{"compound": "BaPdCl₄", "space_group": "No. 60", "method": "r2SCAN+rVV10", "electron band mass [m0]": 1.40}
{"compound": "Ba3CaFe2O9", "space_group": "P63/mmc", "method": "r2SCAN+U", "electron band mass [m0]": 7.70}
{"compound": "AuIn₅Te₈", "space_group": "No. 5", "method": "r2SCAN+rVV10", "electron band mass [m0]": 0.14}
{"compound": "CsSmP₄O₁₂", "space_group": "No. 14", "method": "DFT-r2SCAN", "electron band mass [m0]": 0.59}
{"compound": "PtBe₅", "space_group": "No. 216", "method": "DFT-r2SCAN", "electron band mass [m0]": 1.10}
{"compound": "K2NpBr4Cl2", "space_group": "C2/m", "method": "r2SCAN+rVV10", "electron band mass [m0]": 37.00}
{"compound": "TlFe(PO₄)₂", "space_group": "No. 119", "method": "r2SCAN+U", "electron band mass [m0]": 16.00}
{"compound": "RbSbCl2F2", "space_group": "P2/c", "method": "r2SCAN+rVV10", "electron band mass [m0]": 1.20}